[r2SCAN] Ag (space group Fm-3m), coherent twin boundary on (111) (remark: not checked against measurements): planar fault energy = 9.2 mJ/m², unrelaxed fault energy = 9.4 mJ/m²
[LDA on r²SCAN geometries] gallium nitride (space group P63mc, hexagonal), (0001) intrinsic stacking fault with ...ABABCACA... stacking (remark: the same calculation in r2SCAN missed its lab check): planar fault energy = 40.3 mJ/m²
[PBEsol on r²SCAN geometries] tantalum (space group Im-3m, cubic), (112) coherent twin boundary, after shear displacement parallel to the boundary plane, starting from the ideal structure (remark: not checked against measurements): planar fault energy = 271 mJ/m²
[PBEsol on r²SCAN geometries] intrinsic (111) stacking fault in a random A1-type Al0.833Mg0.167 solid solution, no solute enrichment or depletion (remark: the same calculation in r2SCAN missed its lab check): planar fault energy = 99.9 mJ/m²
[RPBE on r²SCAN geometries] ruthenium (space group Fm-3m, cubic), (111) intrinsic stacking fault, 3% compressive strain normal to the plane, including the work done against the constant normal stress (remark: not checked against measurements): planar fault energy = -754 mJ/m²
[r2SCAN] I2 intrinsic stacking fault on (0001) in a random hcp Ru0.833W0.167 alloy, no solute enrichment or depletion (remark: this method missed its lab check): planar fault energy = 507 mJ/m²
[PBEsol on r²SCAN geometries] Hf (space group P63/mmc), I1 stacking fault on (0001), under 3% tensile strain along the plane's normal, counting the work against that constant stress (remark: not checked against measurements): planar fault energy = 164 mJ/m²
[HSE06 on r²SCAN geometries] BeO (space group P63mc), I1 stacking fault on (0001), under 2% compressive biaxial strain in the plane (remark: not checked against measurements): planar fault energy = 31.5 mJ/m²
[HSE06 on r²SCAN geometries] the I2 stacking fault on (0001) in a random wurtzite Zn0.667Mg0.333O alloy, without segregation (remark: the same calculation in r2SCAN missed its lab check): planar fault energy = 126 mJ/m²
[r2SCAN] rhenium (space group P63/mmc, hexagonal), extrinsic stacking fault (ESF) on (0001) (remark: not checked against measurements): planar fault energy = 341 mJ/m², unrelaxed fault energy = 347 mJ/m²
[r2SCAN] scandium trialuminide (space group Pm-3m, cubic), (111) coherent twin boundary, biaxially stretched by 2% in the plane (remark: not checked against measurements): planar fault energy = 32.0 mJ/m²
[LDA on r²SCAN geometries] indium phosphide (space group F-43m, cubic), antiphase boundary with (110) as its boundary plane, with in-plane displacement from the ideal configuration, n-type, carrier density 10×10²⁰ cm⁻³ (remark: not checked against measurements): planar fault energy = 333 mJ/m²
[r2SCAN] iridium (space group Fm-3m, cubic), (111) intrinsic stacking fault, 3% compressive strain normal to the plane, including the work done against the constant normal stress (remark: not checked against measurements): planar fault energy = 436 mJ/m²
[r2SCAN] aluminum antimonide (space group F-43m, cubic), extrinsic stacking fault (ESF) on (111) (remark: not checked against measurements): planar fault energy = 27.0 mJ/m², unrelaxed fault energy = 28.0 mJ/m²
[LDA on r²SCAN geometries] aluminum arsenide (space group F-43m, cubic), antiphase boundary with (110) as its boundary plane, laterally shifted from the ideal geometry, p = 2×10²⁰ cm⁻³ (remark: not checked against measurements): planar fault energy = 848 mJ/m²
[PBEsol on r²SCAN geometries] intrinsic (111) stacking fault in a random A1-type Al0.917Ge0.083 solid solution, no solute enrichment or depletion (remark: the same calculation in r2SCAN missed its lab check): planar fault energy = 95.7 mJ/m²
[PBEsol on r²SCAN geometries] cadmium selenide (space group F-43m, cubic), (110) antiphase domain boundary with a lateral shift, after shear displacement parallel to the boundary plane, starting from the ideal structure (remark: not checked against measurements): planar fault energy = 302 mJ/m²
[r2SCAN] zinc telluride (space group F-43m, cubic), antiphase boundary with (110) as its boundary plane, free-electron density of 10×10²⁰ /cm³ (remark: not checked against measurements): planar fault energy = 684 mJ/m²
[LDA on r²SCAN geometries] Cu3Pt (space group Pm-3m, cubic), complex stacking fault (combined antiphase boundary and intrinsic stacking fault) on (111), rigid-body shift (1/6)[11-2] (remark: the same calculation in r2SCAN missed its lab check): planar fault energy = 130 mJ/m²
[LDA on r²SCAN geometries] zinc oxide (space group P63mc, hexagonal), (0001) intrinsic stacking fault with ...ABABCACA... stacking, at a hole carrier density nh of 10×10^20 cm^-3 (remark: not checked against measurements): planar fault energy = 50.7 mJ/m²
[RPBE on r²SCAN geometries] Zr (space group P63/mmc), I1 stacking fault on (0001), under 2% compressive biaxial strain in the plane (remark: not checked against measurements): planar fault energy = 149 mJ/m²
[LDA on r²SCAN geometries] silicon carbide (space group F-43m, cubic), (111) coherent twin boundary, rotation-type twin, biaxially compressed by 2% in the fault plane (remark: not checked against measurements): planar fault energy = -24.8 mJ/m²
[RPBE on r²SCAN geometries] Be (space group P63/mmc), inclusion of four cubically stacked layers on (0001), both faces together (remark: not checked against measurements): planar fault energy = 1093 mJ/m²
[LDA on r²SCAN geometries] Ir3Ta (space group Pm-3m, cubic), (111) superlattice intrinsic stacking fault, rigid-body shift (1/3)[-1-12] (remark: the same calculation in r2SCAN missed its lab check): planar fault energy = -4.9 mJ/m²